First-principles data

- Mn2FeCo3Si6 (C2/m, no. 12): PBEsol volume 10 Å³ per atom